Calculated properties

Task: estimate the r2SCAN+rVV10 result for a Hf atom (in C8H26HfN4; bonded to 4 N, and to O of the surface) of reacted Hf(NMe2)4 (turned into C8H26HfN4 (with H2 from the slab, on O)) on OH-terminated AlN(0001) with H2O replacing OH on one in four of the top Al atoms (coverage 1.00 per nm²) (remark: the slab has an unscreened polarization field; the surface is metastable, as it has a lower form; other products may be lower).
Answer: shortest bond length Hf-N 1.99 Å, longest bond length Hf-N 2.26 Å, bond length Hf-O (to the surface) 2.22 Å and height above the adsorbate-free surface's top heavy atom 2.3 Å